Simulation summary

[LAK on r2SCAN geometries] a-InGaZnO₄ (cooling rate 270 K/ps), O atom (neighbours Ga at 1.88 Å (which has 5 O), In at 2.15 Å (5 O), Ga at 2.15 Å (5 O); 2.63 Å from the defect) at an O vacancy holding one H (charge +1; as H on metal; the missing O was bonded to 1 In, 1 Ga and 2 Zn; nearest metals Ga at 1.9 Å, In at 2.2 Å, Zn at 2.3 Å, Zn at 2.5 Å and Zn at 3.6 Å) (remark: such values missed their lab check; a learned potential made the glass; includes a lasting rearrangement of the glass): ¹⁷O C_Q = 4.78 MHz, asymmetry η_Q of the quadrupole coupling tensor = 0.45